Compound & Symmetry & Method & Result \\
\hline
La2CoFeO6 & R-3 & r2SCAN+U & hole mass (in the ab plane) 1.0 m_e; hole mass (along c) 1.0 m_e \\
CoMnV4O12 & P1 & r2SCAN+U & hole mass (at 22° from a) 16 m_e; hole mass (at 9° from [01−1]) 29 m_e; hole mass (at 12° from [1−1−1]) 35 m_e \\
SrTlLiF$_6$ & P312, No. 149 & DFT-r2SCAN & hole mass (in the ab plane) 7.4 m_e; hole mass (along c) 12 m_e \\
V$_2$ZrScO$_6$ & P1, No. 1 & r2SCAN+U & hole mass (at 2° from c) 3.9 m_e; hole mass (at 25° from b) 40 m_e \\
K2Sn2Ge2O7 & P-3m1 & DFT-r2SCAN & hole mass (in the ab plane) 2.7 m_e; hole mass (along c) 1.1 m_e \\
AlRb$_3$Se$_3$ & C2/m, No. 12 & r2SCAN+rVV10 & hole mass (along b) 2.7 m_e; hole mass (at 2° from the normal to the bc plane) 3.9 m_e; hole mass (at 2° from c) 7.7 m_e \\
V$_2$ScBiO$_8$ & P$\bar{3}$m1, No. 164 & DFT-r2SCAN & hole mass (in the ab plane) 4.8 m_e; hole mass (along c) 0.73 m_e \\
Zn$_5$Rb$_2$As$_4$ & Cmcm, No. 63 & DFT-r2SCAN & hole mass (along a) 0.26 m_e; hole mass (along c) 0.81 m_e; hole mass (along b) 0.93 m_e \\